DFT results

Sc8BiSb3S4 in Fmm2 was studied in r2SCAN+SOC (remark: doubtful: it includes the strain energy of another functional's geometry), where its E_mix (ref. Sc₂SbS and Sc₂BiS, both Pmmn) equals 1.238 meV per atom.
A neutral Cd monovacancy in trigonal CdSTe₂Zn₂ in #156 (24-atom cell, chemical potentials of the pure elements) was studied in BLYP+D3(BJ) (remark: doubtful: it includes the strain energy of another functional's geometry), where its energy of formation equals 3.03 eV.
O replacing N (next to 1 Zr) in tetragonal ordered BaZr₀.₅Ti₀.₅N₂ in #99 (1 out of 16) was studied in r2SCAN (remark: doubtful), where its M_tot per cell equals 0.458 μ_B and its highest spin moment of any atom equals 0.072 μ_B.
monoclinic Pt-Au-Ag compound Pt₂AuAg₈ in #12 was studied in PBEsol (remark: without LO-TO splitting), where its highest Γ-point phonon frequency equals 173 cm^-1.
Within OFR2, Ti replacing Sc (site 3 of 3) in tetragonal Sc-Pt-Sn compound Sc₅Pt₄Sn in #123 (1 out of 20) (remark: doubtful: it includes the strain energy of another functional's geometry) is found to have an energy of substitution of 1.05 eV.
orthorhombic ordered Rb₀.₅Li₀.₅HCl₂ in #23 was studied in PBEsol, where its Debye temperature from elastic wave velocities equals 202.1 K.
Within PBEsol, the (10-10) surface of Hf2N in P-3m1 (16.7 Å film) is found to have a work function of 3.48 eV.
Sn substituting for Ti (3-fold site) in Ti8C5 in R-3m (1 in 16) was studied in PBEsol, where its energy of substitution equals 2.03 eV.
Within rMS-RPBEl, a neutral Au interstitial in NiAu7 in Fm-3m (32-atom cell, Ni-rich) (remark: doubtful: it includes the strain energy of another functional's geometry) is found to have an energy of formation of 1.93 eV.
Within PET-MAD-S 1.6 (machine-learned potential), La2AsSe in P4/mmm is found to have an incompressibility of 66 GPa.
tetragonal Zr-Pd-Ag compound Zr₄PdAg in #123 was studied in r2SCAN, where its electronic DOS in a window of about ±0.4 eV centered on the Fermi energy equals 0.590 states/eV per atom.
A neutral Al monovacancy (site 1 of 3) in tetragonal Co-Pt-Al compound Co₄PtAl₅ in #123 (periodic cell with 40 atoms) was studied in r2SCAN+rVV10, where its electronic DOS in a window of about ±0.4 eV centered on the Fermi energy equals 0.384 states/eV per atom.
Within r2SCAN, cubic barium cadmium rhenium oxide (Ba₂CdReO₆) in #225 is found to have an electronic DOS in a window of about ±0.4 eV centered on the Fermi energy of 0.356 states/eV per atom, a degree of spin polarisation around EF of 91.61 % and a highest spin moment of any atom of 0.553 μ_B.
Within PBEsol, the (110) face of tetragonal Ba-Pd-Cu-Ga compound BaPdCuGa₂ in #129 (d_slab = 10.9 Å) is found to have a work function of 3.37 eV.
A neutral Pd monovacancy (5-fold site) in tetragonal AsBaGePd₂ in #139 (periodic cell with 30 atoms) was studied in r2SCAN, where its electronic DOS in a window of about ±0.4 eV centered on the Fermi energy equals 0.404 states/eV per atom.
The (001) face of monoclinic scandium gallium aluminum oxide (ScGa₂AlO₆) in #15 (d_slab = 10.3 Å) was studied in BEEF-vdW, where its ionization potential (IP) equals 6.79 eV.
Within HSE06, the (112̄0) face of hexagonal lead telluride (PbTe) in #194 (d_slab = 9.0 Å) is found to have a calculated smallest valence-to-conduction band gap at the same k-point of 1.552 eV. Experiment gives bulk PbTe (rocksalt, Fm-3m) a smallest direct gap of 0.32 eV (300 K).
Within PBEsol, Na substituting for Pt (site 1 of 2) in D024 TiPt3 in P63/mmc (8.33% Na) (remark: doubtful: the average over energy may be far from the value at the Fermi level itself, and can even change the other way) is found to have an electronic DOS in a window of about ±0.4 eV centered on the Fermi energy of 0.541 states/eV per atom.
The (001) face of monoclinic Nb-Ru compound Nb₄Ru in #12 (d_slab = 8.5 Å) was studied in r2SCAN+SOC, where its work function equals 3.70 eV.
The (010) face of monoclinic strontium copper indium selenide (SrCuInSe₃) in #11 (d_slab = 10.1 Å) was studied in r2SCAN, where its surface formation energy equals 0.49 J/m².
In substituting for Pb (next to 1 Se and 5 Te) in Pb4SeTe3 in P-1 (1 in 16) was studied in HSE06 (remark: doubtful: it includes the strain energy of another functional's geometry), where its energy of substitution equals 0.59 eV.
Within HSE06, the (100) face of orthorhombic Ca-Pb compound Ca₂Pb in #62 (d_slab = 18.4 Å) is found to have a calculated smallest valence-to-conduction band gap at the same k-point of 0.729 eV. Experimentally, bulk Ca2Pb (PbCl2 type, Pnma) has a band gap of 0.46 eV.
B replacing C in tetragonal C₂OTi₆ in #136 (x_B = 25%) was studied in OFR2, where its electronic DOS in a window of about ±0.4 eV centered on the Fermi energy equals 0.597 states/eV per atom.
Within PBEsol, the (100) face of tetragonal NbSbSi in #129 (d_slab = 7.3 Å) is found to have a surface formation energy of 1.86 J/m².
Within HISS, orthorhombic cesium neptunium copper sulfide (CsNpCuS₃) in #63 is found to have a magnetization M of 0.50 μB per atom.
The (100) face of tetragonal Nb-Rh compound NbRh₈ in #139 (d_slab = 8.1 Å) was studied in r2SCAN, where its work function equals 4.37 eV.
Ru replacing Co in cubic cobalt iron silicide (Co₂FeSi) in #225 (1 out of 16) was studied in OFR2, where its electronic DOS in a window of about ±0.4 eV centered on the Fermi energy equals 0.842 states/eV per atom, its degree of spin polarisation around EF equals -62.44 % and its highest spin moment of any atom equals 2.874 μ_B.
The (101̄0) face of trigonal Sc-Ag-In compound Sc₃AgIn₂ in #164 (d_slab = 8.5 Å) was studied in BEEF-vdW, where its electronic DOS in a window of about ±0.2 eV centered on the Fermi energy equals 1.135 states/eV per atom.
Sr2CuZn7 in C222 was studied in PBEsol, where its electronic DOS in a window of about ±0.4 eV centered on the Fermi energy equals 0.514 states/eV per atom.
monoclinic Ge₃Se₄Sn₃Te₂ in #8 was studied in AM05 (remark: doubtful: the gap is so narrow that the bands may be crossed or inverted), where its calculated E_gap equals 0.14 eV.
Within r2SCAN, the (101̄1) face of rhombohedral yttrium nitride (Y₂N) in #166 (d_slab = 8.9 Å) is found to have a work function of 3.17 eV.
The (010) surface of Sr3Au2Ga4 in C2/m (6.7 Å film) was studied in PBEsol, where its work function equals 3.30 eV.